{"compound": "Lu₃C₂", "space_group": "#164", "method": "optB88-vdW", "DOS within ~0.2 eV of EF [states/eV per atom]": 0.443}
{"compound": "Be₂Ge", "space_group": "#225", "method": "GGA-PBEsol", "DOS within ~0.2 eV of EF [states/eV per atom]": 0.092, "Hill shear modulus [GPa]": 53.64, "polycrystalline Young's modulus (Hill) [GPa]": 136.0, "C11 [GPa]": 142.2, "C12 [GPa]": 75.11, "C44 [GPa]": 73.52}
{"compound": "AuGeSb", "space_group": "#216", "system": "uniaxial [110] strain of +3%", "method": "r²SCAN", "DOS within ~0.2 eV of EF [states/eV per atom]": 0.261, "mean magnitude of the group velocity on the Fermi surface [10⁵ m/s]": 7.557, "strain energy [meV atom⁻¹]": 2.278, "uniaxial stress (tension positive) [GPa]": 1.080}
{"compound": "RhAlCu2", "space_group": "Pmm2", "system": "-3% biaxial strain in the (001) plane, other dimensions held", "method": "optPBE-vdW", "DOS within ~0.2 eV of EF [states/eV per atom]": 0.405, "strain energy [meV atom⁻¹]": 28.25, "average of the two in-plane principal stresses (tension taken as positive) [GPa]": -11.93}
{"compound": "Co₄Al₃Si", "space_group": "#123", "method": "LDA", "DOS within ~0.2 eV of EF [states/eV per atom]": 0.629, "spin polarization P close to the Fermi level [%]": 6.34, "Hill shear modulus [GPa]": 91.22, "polycrystalline Young's modulus (Hill) [GPa]": 240.0, "C11 [GPa]": 299.6, "C12 [GPa]": 173.0}
{"compound": "Rh₂Pd₃", "space_group": "#166", "system": "uniaxial [1-100] strain of +0.8%", "method": "TPSS", "DOS within ~0.2 eV of EF [states/eV per atom]": 1.747}
{"compound": "tetragonal dimolybdenum boride", "system": "under biaxial strain of +1.5% in the (100) plane", "method": "r²SCAN", "DOS within ~0.2 eV of EF [states/eV per atom]": 0.637, "strain energy [meV atom⁻¹]": 8.896, "average of the two in-plane principal stresses (tension taken as positive) [GPa]": 7.748}
{"compound": "Nb₃MoN₂", "space_group": "#156", "method": "r2SCAN+rVV10", "DOS within ~0.2 eV of EF [states/eV per atom]": 0.511}